First-principles data

cubic Mn3AuN (space group Pm-3m) by PBEsol+DMFT (remark: not the ground state) => max. long-lived d moment (PM state) 3.531 μB, largest instantaneous d-shell magnetic moment 3.699 μB
Co3Al (space group Fm-3m) by PBEsol+DMFT => max. long-lived d moment (PM state) 1.516 μB, largest instantaneous d-shell magnetic moment 1.833 μB, quasi-particle mass in units of the bare band mass 4.322
AlB2-type chromium diboride, Ga at the Cr position (GaCr), 1 in 8 by PBEsol+DMFT => max. long-lived d moment (PM state) 1.244 μB, largest instantaneous d-shell magnetic moment 2.229 μB
cubic TiCo4Cu (space group F-43m), neutral Cu monovacancy (VCu), 24-atom cell by PBEsol+DMFT => max. long-lived d moment (PM state) 0.539 μB, largest instantaneous d-shell magnetic moment 1.621 μB
BaRuIrAs2 (space group I-4m2), (100) surface, 6.1 Å film by PBEsol+DMFT => max. long-lived d moment (PM state) 0.238 μB, largest instantaneous d-shell magnetic moment 1.508 μB, quasi-particle mass in units of the bare band mass 1.126
triclinic V6W (space group P-1) by PBEsol+DMFT => max. long-lived d moment (PM state) 0.327 μB, largest instantaneous d-shell magnetic moment 1.905 μB, quasi-particle mass in units of the bare band mass 1.312
Sr2NbO4 (space group I4/mmm), (100) surface, 4.0 Å film by PBEsol+DMFT => max. long-lived d moment (PM state) 0.326 μB, largest instantaneous d-shell magnetic moment 1.448 μB, quasi-particle mass in units of the bare band mass 1.329
trigonal Mn2Rh3Ge (space group P-3m1) by PBEsol+DMFT => max. long-lived d moment (PM state) 3.881 μB, largest instantaneous d-shell magnetic moment 3.992 μB
tetragonal molybdenum digermanide by PBEsol+DMFT => max. long-lived d moment (PM state) 0.054 μB, largest instantaneous d-shell magnetic moment 1.713 μB
tetragonal IrCoSi (space group P4/nmm), Fe at the Ir position (FeIr), 1 in 8 by PBEsol+DMFT => max. long-lived d moment (PM state) 2.198 μB, largest instantaneous d-shell magnetic moment 2.493 μB
orthorhombic Hf2CoN2 (space group Fmmm) by PBEsol+DMFT => max. long-lived d moment (PM state) 0.463 μB, largest instantaneous d-shell magnetic moment 1.433 μB, quasi-particle mass in units of the bare band mass 1.887
tetragonal CrAu3 (space group I4/mmm), neutral Au monovacancy (VAu) (site 2 of 3), 32-atom cell by PBEsol+DMFT => max. long-lived d moment (PM state) 4.478 μB, largest instantaneous d-shell magnetic moment 4.542 μB
tetragonal MnCo3Al4 (space group P4/mmm) by PBEsol+DMFT => max. long-lived d moment (PM state) 2.000 μB, largest instantaneous d-shell magnetic moment 2.599 μB
BaRuPtO6 (space group P312), neutral Cu interstitial, 27-atom cell by PBEsol+DMFT => max. long-lived d moment (PM state) 2.176 μB, largest instantaneous d-shell magnetic moment 2.543 μB
orthorhombic Ir6NiGa5 (001) (space group Immm), 12.7 Å film by PBEsol+DMFT => max. long-lived d moment (PM state) 0.332 μB, largest instantaneous d-shell magnetic moment 1.077 μB, quasi-particle mass in units of the bare band mass 1.258
orthorhombic NbSi2C3 (010) (space group Imm2), 9.7 Å film by PBEsol+DMFT => max. long-lived d moment (PM state) 0.098 μB, largest instantaneous d-shell magnetic moment 1.622 μB, quasi-particle mass in units of the bare band mass 1.051